DFT-r2SCAN gives TiO2 (I41/amd) (anatase structure, in shear on (001) along [010], other stresses relaxed) an energy increase ΔE relative to the unsheared crystal at 1.4% shear strain of 0.4 meV/atom, an energy increase ΔE relative to the unsheared crystal at 3.5% shear strain of 2.2 meV/atom, an energy increase ΔE relative to the unsheared crystal at 7% shear strain of 8.7 meV/atom, an energy increase ΔE relative to the unsheared crystal at 10.5% shear strain of 18.8 meV/atom, an energy increase ΔE relative to the unsheared crystal at 14% shear strain of 31.3 meV/atom and an energy increase ΔE relative to the unsheared crystal at 17.5% shear strain of 44.8 meV/atom.
DFT-PBEsol predicts that Fe (Im-3m) (in shear on (112) along [11-1], other stresses relaxed) has an energy increase ΔE relative to the unsheared crystal at 21% shear strain of 119.8 meV/atom.
DFT-r2SCAN gives an ordered substitutional alloy with Be occupying 1/8 of the In sites in InP (F-43m) (cell formula In$_7$BeP$_8$, SG F-43m, charge 0, tensile axis [111], other σ$_{ij}$ = 0) a deformation energy ΔE at 12.5% strain in tension of 98.2 meV/atom, a deformation energy ΔE at 15% strain in tension of 132.7 meV/atom, a deformation energy ΔE at 17.5% strain in tension of 170.6 meV/atom, a deformation energy ΔE at 18.9% strain in tension of 192.7 meV/atom, a deformation energy ΔE at 19.5% strain in tension of 202.5 meV/atom and a deformation energy ΔE at 20% strain in tension of 210.1 meV/atom.
DFT-r2SCAN gives AlAs (F-43m) (in biaxial tension in (110), equal strains in the plane, free along its normal) a strain energy E$_s$ at biaxial strain ε = 0.8% of 1.5 meV/atom, a strain energy E$_s$ at biaxial strain ε = 2% of 9.2 meV/atom, a strain energy E$_s$ at biaxial strain ε = 4% of 35.6 meV/atom, a strain energy E$_s$ at biaxial strain ε = 6% of 77.5 meV/atom, a strain energy E$_s$ at biaxial strain ε = 8% of 133.2 meV/atom and a strain energy E$_s$ at biaxial strain ε = 10% of 200.2 meV/atom.